DFT results

With DD-PBE0 on HSE06 geometries, we obtain for a Ru(Ti) center in tetragonal strontium titanate (charge -1, spin 1/2, about C4h symmetry, nucleus: Ru with 6 O at 1.99 to 2.03 Å, part of the defect and with the most spin) (remark: transition-metal guests' couplings missed their lab check; some of the distortion may be the host's own; the orbital term is left out, and may be large) a ¹⁰¹Ru isotropic hyperfine constant of 76.0 MHz and a b(¹⁰¹Ru) [A∥ = a + 2b] of 34.6 MHz.